First-principles data

* freestanding HfO2 membrane with (011) faces and 7 cation layers, derived from the centrosymmetric Pbcn polymorph, orientation given in the axes of a 4.9 × 5.7 × 5.2 Å cell, both faces clean: one-shot HSE06 on r2SCAN+rVV10 orbitals and geometries (remark: this method missed its lab check; the k-mesh can miss a band edge) ionisation energy I from bulk Ev (mean of top and bottom faces) 8.72 eV